{"formula": "MnBa2Se4", "sg": "Fmmm", "case": "under uniaxial strain of -2% in the [100] direction", "xc": "hybrid DFT (HSE06)", "remark": "not the ground state", "magnetic moment per atom [μB per atom]": 0.00}
{"formula": "MnMoO4 (manganese(II) molybdate)", "sg": "P4/nbm", "xc": "LAK", "remark": "not the ground state", "magnetic moment per atom [μB per atom]": 0.83}
{"formula": "TaFeAgO6", "sg": "P312", "case": "on the lattice of TaRuAgO6", "xc": "rMS-RPBEl", "magnetic moment per atom [μB per atom]": 0.27}
{"formula": "RuNaO3", "sg": "R-3c", "xc": "hybrid DFT (HSE06)", "remark": "not the ground state; doubtful", "magnetic moment per atom [μB per atom]": 0.59}
{"formula": "ReV3S6Se2", "sg": "Imm2", "case": "using the Ta3ReS6Se2 cell parameters", "xc": "rVV10", "magnetic moment per atom [μB per atom]": 0.15}
{"formula": "NiPt7", "sg": "I4/mmm", "xc": "DFT (r2SCAN)", "remark": "not the ground state", "magnetic moment per atom [μB per atom]": 0.00}
{"formula": "CuCoRhTi", "sg": "Pmmm", "xc": "BLYP", "magnetic moment per atom [μB per atom]": 0.15}
{"formula": "Fe2In2SbTe3", "sg": "Imm2", "xc": "hybrid DFT (HSE06)", "magnetic moment per atom [μB per atom]": 0.91}
{"formula": "CrVZr4N6", "sg": "C2/m", "xc": "DFT (PBEsol)", "magnetic moment per atom [μB per atom]": 0.06}
{"formula": "Ag5Ti", "sg": "Cmmm", "case": "using the MnAg5 cell parameters", "xc": "DFT (PBEsol)", "magnetic moment per atom [μB per atom]": 0.17}
{"formula": "Ni3Pt2Mo3Mn2", "sg": "P4/mmm", "case": "under biaxial strain of +2% in the (110) plane", "xc": "BEEF-vdW", "magnetic moment per atom [μB per atom]": 0.79}
{"formula": "VPtSe2Te2", "sg": "P3m1", "xc": "rev-vdW-DF2", "magnetic moment per atom [μB per atom]": 0.23}
{"formula": "CdCl2-type cobalt dichloride", "xc": "LDA+U", "magnetic moment per atom [μB per atom]": 1.00}
{"formula": "NiPt2Fe8Mn", "sg": "Pmm2", "xc": "DFT (r2SCAN)", "magnetic moment per atom [μB per atom]": 2.27}
{"formula": "NiCu2O2", "sg": "C2/c", "case": "up-up-down-down magnetic structure", "xc": "PBEsol+U", "magnetic moment per atom [μB per atom]": 0.00}
{"formula": "MgTaCo4Ga2", "sg": "P4/mmm", "case": "+2.25% uniaxial strain along [110], other dimensions held", "xc": "DFT (PBEsol)", "magnetic moment per atom [μB per atom]": 0.14}